formula	system	theory	remark	log10 of the uptake rate ratio of Mo(110) to ZrO2 at 150 °C	log10 of the uptake rate ratio of Mo(110) to ZrO2 at 250 °C	log10 of the uptake rate ratio of Mo(110) to ZrO2 at 350 °C
bare Mo(110) versus hydroxylated monoclinic ZrO2(-111), with 4.5 bridging OH per nm²	initial uptake of tetrakis(dimethylamido)molybdenum with no inhibitor, precursor at 10 Pa	transition-state theory on optB88-vdW//r2SCAN+rVV10 (no better than guessing on published processes)	r2SCAN+rVV10 missed its lab check on sticking probabilities; first steps on ideal surfaces, not a film's selectivity; this approach missed its lab check on selectivity; uptake on Mo(110) may be too high	0.7	2.4	3.5